Calculated properties

1. YSc2Au4Zn in R-3m: r2SCAN meta-GGA K/G 5.59, shear wave velocity 1.24 km s⁻¹, average sound speed v_avg 1.40 km s⁻¹, Debye temperature θD 155 K
2. Cs4RuO5 in C2: r2SCAN meta-GGA maximum spin moment within an atomic sphere 0.87 μ_B
3. Pt9RhNi2 in P4/mmm, #123: r²SCAN+SOC mL(Ni) with spins along the c direction 0.004 μ_B, mL(Rh) with spins along the c direction 0.017 μ_B, Ni orbital moment for magnetization along the a axis -0.017 μ_B, Rh orbital moment for magnetization along the a axis 0.015 μ_B
4. GaSb0.25P0.75–Ga0.375Al0.625As heterointerface on Ga0.375Al0.625As(001): HSE06+SOC (remark: the electron barrier from the first layer into the second and hole barrier from the first layer into the second missed their lab checks) conduction-band offset (Ga0.375Al0.625As minus GaSb0.25P0.75) 0.019 eV
5. Cu2CdSiS4 in I-42m: r2SCAN meta-GGA hole polaron effective mass 1.2 m₀
6. Au2NpCsSb2 in P-3m1, #164: r²SCAN+rVV10 spin-orbit-corrected formation energy per atom -0.644 eV per atom, electronic density of states N(EF) with SO coupling 0.14 per eV per atom
7. Ca4Al6O16S in I-4, #82: r2SCAN meta-GGA (remark: signs depend on the cell's orientation) SHG tensor component d31 0.22 pm/V, SHG tensor component d14 -0.18 pm/V
8. Ruddlesden–Popper Ru3Sr4O10 in Cmce, #64: r2SCAN meta-GGA Dsw 208 meV Å², exchange stiffness 2.3 pJ/m
9. IrScBa2O6 in Fm-3m, #225: r2SCAN meta-GGA Dsw 329 meV Å², exchange stiffness 2.0 pJ/m
10. Sr6GeN2 in C2/m: r²SCAN+rVV10 magnetic moment 0.00 μB per atom
11. WSeTe/BiTeI vdW heterojunction: r²SCAN+rVV10 with HSE06 band edges (remark: unreliable, as it has next to no gap; this method failed a lab check: barrier for holes) valence-band offset (BiTeI minus WSeTe) -1.576 eV
12. Ag2SeO4 in Fddd: GW (G₀W₀@r²SCAN) theoretical energy gap 2.97 eV
13. SnFe2CaO6 in R3, #146: r²SCAN+SOC magnetic anisotropy energy density -0.038 MJ/m³, E_MCA -0.014 meV per magnetic atom
14. KZn2BO3Cl2 in R32, #155, T = 300 K: r2SCAN meta-GGA upper cut-off frequency enclosing 90% of the integrated spectral thermal conductivity κ(ω) 143 cm^-1
15. ScNaCl4 in Pbcn, #60, valence-band holes: HSE06+SOC (remark: The holes are so heavy that they may hop rather than move in bands, which the calculation assumes) largest ratio of power factor to scattering time at 300 K 5.1 ×10¹⁰ W/(m K² s), largest ratio of power factor to scattering time at 600 K 7.4 ×10¹⁰ W/(m K² s)
16. Mg5B3O9F in Pnma, #62: r2SCAN meta-GGA Fröhlich coupling constant α for holes 7.12
17. β-Fe2O5P: r2SCAN meta-GGA theoretical energy gap 0.34 eV
18. shortite Na2Ca2C3O9, T = 300 K: r2SCAN meta-GGA phonon thermal conductivity 1.9 W m-1 K-1, lattice thermal conductivity without isotope scattering 1.9 W m-1 K-1, κ_lat (grain size 100 nm) 1.7 W m-1 K-1, heat-capacity-weighted anharmonic linewidth (% of frequency) 3.3
19. Bi6SeO12 in R-3, #148, native O interstitial, host decomposition products as atomic reservoirs: r²SCAN with HSE06 band edges formation energy in the +2 charge state with the Fermi level at the valence band maximum -0.14 eV
20. C20H16MnN6O10 in P-1, #2: r²SCAN+SOC magnetic anisotropy energy density 0.0018 MJ/m³, E_MCA 0.0055 meV per magnetic atom
21. Hf2Ru3Sb2 in R3m, electrons: HSE06+SOC Seebeck coefficient at 300 K and a carrier concentration of 1e+18 cm⁻³ -756 μV K⁻¹, Seebeck coefficient at 300 K and a carrier concentration of 1e+19 cm⁻³ -558 μV K⁻¹, Seebeck coefficient at 300 K and a carrier concentration of 1e+20 cm⁻³ -363 μV K⁻¹, Seebeck coefficient at 300 K and a carrier concentration of 1e+21 cm⁻³ -188 μV K⁻¹
22. PdAu2 in I4/mmm: r2SCAN meta-GGA unsigned quadrupole coupling constant (QCC) of Au 6.27 MHz, highest Au NQR frequency 3.13 MHz
23. C14 Os2Sm: r2SCAN meta-GGA ΔEf -0.22 eV per atom
24. rhombohedral GeSb2Te4(0001) with an orthorhombic FeAl6(001) overlayer: r²SCAN+rVV10 with HSE06 band edges (remark: this method failed a lab check: a barrier's change between two metals on one substrate) n-type barrier height 0.15 eV, p-type barrier height -0.02 eV
25. Zn3Cu4Pt in Pmma, #51: r2SCAN meta-GGA EFG tensor eigenvalue Vzz for Pt 5.04 ×10²¹ V/m², asymmetry parameter of the electric field gradient at Pt 0.66
26. Co2Fe2Y in I4/mmm, #139: r²SCAN+SOC magnetic anisotropy energy density 0.66 MJ/m³, E_MCA 0.077 meV per magnetic atom, anisotropy field Ba 1.4 T, hardness parameter κ 0.76, theoretical limit of the magnetic energy product (BH)_max 282 kJ/m³
27. Nb2MnBa3O9 in P-3m1, #164: r²SCAN+SOC E_MCA 0.0080 meV per magnetic atom
28. SrAu2Al in Pnma, 197Au Mössbauer spectrum: r2SCAN meta-GGA Mössbauer quadrupole splitting of gold 3.44 mm/s, EFG tensor eigenvalue Vzz for Au 28.3 ×10²¹ V/m², asymmetry parameter of the electric field gradient at Au 0.96
29. Al0.1875Ga0.8125As0.375Sb0.625/GaSb on GaSb(001): HSE06+SOC conduction-band offset (GaSb minus Al0.1875Ga0.8125As0.375Sb0.625) 0.177 eV, theoretical Eg(Al0.1875Ga0.8125As0.375Sb0.625) 0.558 eV
30. CoPd5Cu4 in P4/mmm: r²SCAN+SOC mL(Co) with spins along the c direction 0.118 μ_B
31. IrFe4MnSi2 in P-4m2, #115: r2SCAN meta-GGA unsigned quadrupole coupling constant (QCC) of Ir 37.9 MHz, highest Ir NQR frequency 19.0 MHz
32. Cu2SrBaSe2F2 in P4mm, #99, vanadium incorporated on the Cu sublattice: r²SCAN with HSE06 band edges number of unpaired spins in charge state -2 4